Computed values

| formula | case | method | remark | Gibbs energy of the product complex relative to the separated reactants (25 °C) [kJ/mol] |
|---|---|---|---|---|
| H₃PO₄-promoted hydrolytic cleavage of the Si–N bond of Si(OSiH₃)₃-NHSiH₃ (a cluster representing silicon oxynitride) in water | associative pathway, 3 additional explicit waters, etchant concentration 1 mol/L | LC-ωPBE-D3(BJ)/SMD//B3LYP-D4 | this method missed its lab check | -21.7 |
| aqueous cleavage of the Si-N bond of SiCl(OH)2-NHSiH3 (a cluster model of nitride with leftover Cl) by water (helped by H3PO4) | associative pathway, 3 additional explicit waters, etchant concentration 1 mol/L | ωB97M-V/C-PCM//B3LYP-D4 | this method missed its lab check | -20.1 |